Calculated properties

[rev-vdW-DF2] SiF(CH3)3 adsorbate on Ru(0001): zero-point energy change on adsorption (ΔZPE) = 0 eV, total net Bader charge summed over the adsorbate atoms = -0.05 e, ΔΦ_ads at an area of 1.02 nm² per adsorbate = -0.97 eV, top harmonic vibrational frequency of the adsorbed species = 3023 cm-1
[ωB97M-V//ωB97X-D3(BJ)] gas-phase reaction Si(CH3)3(N(CH3)2) + Si(NH2)4 → Si(CH3)3(NH2) + Si(NH2)3(N(CH3)2), second reactant: a molecular model of an amino group; surface modeled: silicon nitride (remark: not checked against measurements): enthalpy of the singlet transition state for step 2 of 2 relative to the separated reactants at 298 K = 103.6 kJ/mol
[LAK on r2SCAN geometries] ZnO (space group P6_3mc) doped with 8.8×10²⁰ cm⁻³ of Zr replacing 2.08% of the Zn atoms, periodic neutral impurities, r2SCAN lattice of the undoped host, spin-orbit coupling neglected (remark: the same calculation in HSE06 missed its lab check): optical effective mass for E ∥ c (pure host, rigid bands, equal electron count) = 0.508 mₑ, rigid-band optical mass m*_opt perpendicular to c of the undoped crystal at matched electron density = 0.526 mₑ
[PBEsol] Sm-substituted Pbca ZrO2 (antipolar orthorhombic), Sm/(all cations) = 12.5%, compensating O vacancy site fraction = 3.12%, zero pressure, one Zr28Sm4O62 SQS (remark: not checked against measurements): shortest cell edge in the pseudocubic setting = 5.104 angstrom, intermediate edge length of the pseudocubic cell = 5.149 angstrom, longest pseudocubic axis = 5.233 angstrom
[r2SCAN] non-crystalline In–Ga–Zn oxide with [In]:[Ga]:[Zn] = 2:1:1, O atom (bonded to 3 In and 1 Ga; to 2 In and 1 Ga without the defect; 3.02 Å from the defect) at interstitial H (charge -1; as a hydroxyl; nearest metals In at 2.8 Å, In at 2.8 Å, In at 2.9 Å, In at 3.0 Å and In at 3.1 Å) (remark: not checked against measurements; a learned potential made the glass; it may ionize in a larger cell; metals trap two of the electrons, and in HSE06 such forms are almost never as stable as charge +1; includes a lasting rearrangement of the glass; without the cell's charged background, about 0.2 eV higher per unit of positive charge; with the core hole its sign may differ): initial-state oxygen 1s core-electron binding energy minus its mean value in the film without defects = 0.28 eV, initial-state ΔBE(O 1s) vs. the same atom without the defect = 0.27 eV
[HSE06 on r2SCAN+rVV10 geometries] rock salt AlN with In on 25% of the cation sites, stress-free, one quasi-random Al36In12N48 cell (remark: the same calculation in r2SCAN+rVV10 missed its lab check): energy relative to the wurtzite phase = 434.7 meV per formula unit
[r2SCAN] Ta (Im-3m), free-standing 1.09 nm diameter [110] nanowire, 24 atoms per unit cell, T = 300 K, transport along the wire axis, projected onto atomic spheres (remark: magnetic here, unlike the bulk, perhaps spuriously; functionals differ widely on its moments): relative contribution of under-coordinated atoms to the ballistic conductance = 76.0 %
[rev-vdW-DF2] a-SiO2 terminated by OH at an areal density of 4.1 nm⁻², band of the Si-O stretch of OH bonded to Si (mixed with the motion of the slab's own bonds; 4 modes per cell) at the reacting site before the step O-H* + SiMe2(NMe2)2 → O-SiMe(NMe2)2* + CH4, in-plane cell area of 1.5 nm² (remark: not checked against measurements; one small patch, and a learned potential made the glass): IR intensity per cell with the field normal to the surface = 250 km/mol
[HSE06] sinoite (N2OSi2), O_{N}, charge -2, spin 1/2, about C1 symmetry, nucleus: N with 3 Si at 1.71 to 1.82 Å, 1.82 Å from the atom with the most spin (remark: this charge is never the stable one): smallest-magnitude principal value of the ¹⁴N hyperfine tensor = 34.4 MHz, ¹⁴N A-tensor eigenvalue of intermediate magnitude = 34.9 MHz, largest-magnitude principal value of the ¹⁴N hyperfine tensor = 40.4 MHz, core contribution to A_iso(¹⁴N) = -0.99 MHz
[r2SCAN+rVV10] hydroxylated (-111) surface of monoclinic HfO2 with 2.3 terminal and 2.3 bridging OH groups per nm², surface Hf atom (bonded to 6 O, and to I of the adsorbate; 1.5 Å below the adsorbate-free surface's top heavy atom) beside reacted HI (split into I (on Hf) and H (on O)), 0.76 nm⁻² coverage (remark: other products may be lower): Hf-O bond length (min) = 2.07 angstrom, maximum bond distance r_max(Hf–O) = 2.25 angstrom, d(Hf–I_ads) = 2.94 angstrom
[transition-state theory on r2SCAN+rVV10] Si(100)-(2×1) with NH2-Si-Si-H dimers, all oriented the same way along the row, reaction N-H* + MoO2Cl2 → N-MoO2Cl* + HCl (first ligand exchange), A = 1.18 nm² per surface cell (remark: this method missed its lab check on barriers; the products lie above the transition state): log10 of the number of barrier crossings per second per free site from the gas at 1 Torr, 400 °C = 4.2, log10[k(100 °C)/s⁻¹], starting from the adsorbed state = 6.8, log10[k(200 °C)/s⁻¹], starting from the adsorbed state = 8.0, log10[k(300 °C)/s⁻¹], starting from the adsorbed state = 8.7, log10[k(400 °C)/s⁻¹], starting from the adsorbed state = 9.3
[r2SCAN] InGaZnO4 in the amorphous phase, O atom (bonded to 3 Ga and 1 Zn; 3.28 Å from the defect) at an O vacancy holding one H (charge +1; as H on metal; the missing O was bonded to 2 In and 1 Zn; nearest metals In at 2.1 Å, In at 2.1 Å, Zn at 2.3 Å, Ga at 2.9 Å and Zn at 3.1 Å) (remark: not checked against measurements; a learned potential made the glass; the structure isn't a minimum in HSE06; without the cell's charged background, about 0.2 eV higher per unit of positive charge; with the core hole its sign may differ): initial-state oxygen 1s core-electron binding energy minus its mean value in the film without defects = 0.69 eV, initial-state ΔBE(O 1s) vs. the same atom without the defect = 0.08 eV
[B3LYP-D4/C-PCM] first transition state in the aqueous cleavage of the Ge-Si bond of Ge(OSiH3)(SiH3)2-SiH3 (a cluster model of SiGe under its native oxide) by HF2⁻, 3 further explicit waters, etchant at 1 mol/L, associative path; at this point: Ge-F forms and 2 H transfers: length of the Ge–Si bond to the leaving group = 2.389 angstrom, absolute value of the imaginary frequency = 186 cm-1, incipient Ge–F bond length = 2.582 angstrom, angle between the incoming and leaving groups at the reaction center = 75 degrees
[r2SCAN] Si at the Cu/TiN coincidence phase boundary with (111) planes facing each other and N-terminated TiN, solute at the most open of the Cu sites, 0.66 nm² of interface per solute, matching 4:3 surface unit cells, rotated 30°, TiN at -2.4% and -2.4% strain (remark: not checked against measurements; an idealized interface, with no sites tried inside the TiN): solute segregation energy, referenced to a substitutional site in bulk Cu (negative values favour segregation) = 0.08 eV
[r2SCAN + spin-orbit coupling + Boltzmann transport with a constant mean free path] pyrite-type PdSb2, r2SCAN-optimized geometry (remark: the same calculation in r2SCAN missed its lab check): apparent charge-carrier density from the modulus of the mean Hall constant at 295 K = 0.603 ×10²² cm⁻³, μH/λ at 295 K (mean free path λ in nm) = 3.11 cm² V⁻¹ s⁻¹
[r2SCAN] Σ19 (331)[1-10] symmetric tilt grain boundary in rock-salt TiC (remark: not checked against measurements): separation energy per unit area with respect to the crystal's relaxed free surfaces = 7.02 J m⁻², work of separation of the perfect crystal along the grain boundary planes = 9.07 J m⁻²
[one-shot HSE06 on r2SCAN+rVV10 orbitals and geometries] vacuum-separated ZrO2 (-101) slab containing 8 cation layers and constructed from the monoclinic structure (space group P21/c), in-plane cell optimized, areas taken as A0 (as cut), no surface passivation (remark: not checked against measurements; the k-mesh can miss a band edge): ionisation potential averaged over the two faces = 7.63 eV, average electron affinity (EA) of the top and bottom surfaces = 2.04 eV, calculated band-gap energy (counting any surface states) = 5.60 eV
[r2SCAN] P42/mnm SnO2 containing 5.7×10²⁰ F atoms/cm³ in place of 1.04% of the O atoms, periodic neutral impurities, r2SCAN lattice of the undoped host, spin-orbit coupling neglected (remark: not checked against measurements): Fermi energy measured from the bottom of the conduction band in the dopant-free host with as many added electrons and a uniform neutralizing background = 0.900 eV
[r2SCAN] F-for-O substitution in amorphous In-Ga oxide with 1 In to every 5 Ga, charge state +1, fluoride ion, F–Ga bond lengths 1.89, 1.93 and 2.32 Å (remark: a learned potential made the glass): highest harmonic vibrational frequency of the defect atoms (host fixed) = 493 cm-1, Bader partial charge on that fluorine = -0.78 e
[rev-vdW-DF2] Al(C2H5)Cl(ads) → Al(C2H5)(ads) + Cl(ads) on Al-terminated γ-TiAl(110) (remark: this method missed its lab check): activation energy from the adsorbed reactant = 0.17 eV
[PBEsol on rescaled r2SCAN geometries (VASP)] Ge (Fd-3m), interstitial He at the intrinsic stacking fault on (111), 0 charge state, referenced to its preferred site in the bulk (remark: not checked against measurements): segregation energy at a site with 6 germanium neighbours, 1.7 Å from the fault centre = -0.239 eV
[binary-encounter-Bethe (BEB) theory on Hartree-Fock orbitals with an ωB97M-V threshold] gaseous SbMe2, name: dimethylantimony (remark: not checked against measurements): kiz (Maxwellian, Te = 2 eV) = 8.3e-16 m³/s, kiz (Maxwellian, Te = 3 eV) = 4.7e-15 m³/s, kiz (Maxwellian, Te = 5 eV) = 2.3e-14 m³/s, kiz (Maxwellian, Te = 10 eV) = 9.5e-14 m³/s
[ωB97X-D3(BJ)] gaseous Ge2H4⁺, doublet, cation of: digermene: zero-point vibrational energy = 0.821 eV, lowest vibrational frequency in the harmonic approximation = 327 cm-1, maximum harmonic vibrational wavenumber = 2297 cm-1
[PBE0-D3(BJ)//ωB97X-D3(BJ)] dissociation of an isolated LuI2 molecule into LuI and I⁻ upon capture of a free electron (remark: not checked against measurements): 0 K thermochemical threshold energy = 0.25 eV